Simulation summary

With r2SCAN, we obtain for an O atom (bonded to 1 In and 2 Ga; 3.61 Å from the defect) at interstitial H (charge -1; as a hydroxyl; nearest metals In at 2.5 Å, Ga at 2.6 Å, Ga at 2.7 Å, In at 2.8 Å and Ga at 2.9 Å) in InGaZnO4 in the amorphous phase (remark: such values missed their lab check; a learned potential made the glass; metals trap two of the electrons, and in HSE06 such forms are almost never as stable as charge +1) an electric quadrupole coupling constant C_Q of the O-17 nucleus of 5.56 MHz and a quadrupole asymmetry parameter η of 0.23.